DFT results

Compound  Space group  Method  Formation enthalpy [eV/atom]
W2ZrS2Se4  P3m1  rev-vdW-DF2  -0.80
SrNiPdSi  P-3m1  WC  -0.62